Compound & Symmetry & System & Theory & Remark & Density of states within about 0.4 eV of the Fermi level [states/eV per atom] \\
\hline
IrPt₃Si₄ & Pm & Ga substitutional on Pt (site 2 of 3), 16.7% Ga & r2SCAN & - & 0.230 \\
Ga₃AsSb₂ & P3m1 & neutral vacant Ga site (next to 4 Sb), 24-atom cell & LAK & doubtful & 0.292 \\